[HSE06 hybrid DFT] Ba1 Ge3 Mg4 in #123, cell and coordinates from the r²SCAN meta-GGA (remark: its Fermi surface is small, so slight doping could change this greatly): ballistic conductance per unit area across the (001) plane = 0.0293 ×10¹⁵ S/m², ballistic conductance per unit area across the (100) plane = 0.0311 ×10¹⁵ S/m², ballistic conductance per unit area across the (110) plane = 0.0347 ×10¹⁵ S/m², ballistic conductance per unit area across the (101) plane = 0.0324 ×10¹⁵ S/m², ballistic conductance per unit area across the (111) plane = 0.0344 ×10¹⁵ S/m²
[DFT (PBEsol)] As2 Pt2 Sr1 in #129, cell and coordinates from the r²SCAN meta-GGA: ballistic conductance per unit area across the (001) plane = 0.236 ×10¹⁵ S/m², ballistic conductance per unit area across the (100) plane = 0.545 ×10¹⁵ S/m², ballistic conductance per unit area across the (110) plane = 0.540 ×10¹⁵ S/m², ballistic conductance per unit area across the (101) plane = 0.514 ×10¹⁵ S/m², ballistic conductance per unit area across the (111) plane = 0.528 ×10¹⁵ S/m²